Simulation summary

Al<sub>2</sub>NP [Pmn2<sub>1</sub>, #31]
functional: DFT (r2SCAN)
remark: without LO-TO splitting
highest optical phonon frequency at Γ: 641 cm-1

K2ThBr6 (potassium thorium bromide) [P-31m]
functional: MS-B86bl
remark: doubtful: it includes the strain energy of another functional's geometry
ΔE<sub>f</sub>: -1.79 eV/atom

Au3TaSeTe3 [R3m]
functional: r2SCAN0
V/N: 30.1 Å³ per atom

Cd4ZnS4Te [I-4m2]
functional: r2SCAN+D3(BJ)-ATM
ΔE<sub>f</sub>: -0.78 eV/atom

Au<sub>3</sub>AgNi<sub>2</sub> [P4/mmm, #123]
functional: hybrid DFT (HSE06)
remark: doubtful: the cell isn't fully relaxed
near-Fermi-level density of states (DOS, window half-width ≈ 0.2 eV): 0.241 states/eV per atom
spin polarization near the Fermi level: -7.88 %
largest local spin magnetic moment μ<sub>spin</sub>: 1.014 μ_B

2H-WS2 [P63/mmc]
functional: HSE06+D3
lowest zone-centre optic mode frequency (negative when imaginary): 21.86 cm-1

Ta<sub>2</sub>Se<sub>5</sub> [Cmmm, #65]
functional: hybrid DFT (HSE06)
near-Fermi-level density of states (DOS, window half-width ≈ 0.2 eV): 0.489 states/eV per atom

GaAl4P5 [Imm2]
functional: r2SCAN+D4
calculated VBM–CBM gap: 1.89 eV

Zr<sub>2</sub>CuZn [P4/mmm, #123], lattice fixed to that of Zr<sub>2</sub>AuZn
functional: DFT (r2SCAN)
⟨d<sub>NN</sub>⟩: 2.924 Å
average nearest-neighbor distance at the 12-coordinate Cu site: 2.981 Å

CaFeOTe [P2<sub>1</sub>/m, #11]
functional: PBE0
calculated VBM–CBM gap: 3.20 eV

TaW5Li4 [Cmmm]
functional: DFT (LDA)
ΔE<sub>f</sub>: 0.54 eV/atom

Se2S [C2], +0.5% biaxial strain in the (010) plane
functional: HSE06+D3
calculated minimum direct band gap: 2.816 eV

Hf2B3C [Imm2], on the lattice of Y2B3C
functional: DFT (r2SCAN)
near-Fermi-level density of states (DOS, window half-width ≈ 0.2 eV): 0.341 states/eV per atom

La2AgCd3 [P-6m2], at 1.5 GPa
functional: WC
V/N: 24.2 Å³ per atom

Fr<sub>2</sub>Cs<sub>3</sub>RbH<sub>6</sub> [Cm, #8]
functional: r2SCAN+D3(BJ)-ATM+SOC
remark: doubtful
CBM effective mass: 0.45 m_0

Ta2PtCu3 [R-3m]
functional: r2SCAN+SOC
V/N: 14.1 Å³ per atom